## indium gallium zinc oxide InGaZnO4 (#10), substitutional Co impurity at the Ga site, ordered-cation model, N↑ − N↓ equivalent to 4 μB at q = 0 and 3 μB at q = -1
HSE06 results
remark: such barriers missed their lab check, and real ones can be far lower
classical capture barrier from the configuration-coordinate curves (electron capture at charge 0): 0.00 eV
Marcus capture barrier (electron capture at charge 0): 0.00 eV
classical capture barrier from the configuration-coordinate curves (hole capture at charge -1): 0.30 eV
Marcus capture barrier (hole capture at charge -1): 0.27 eV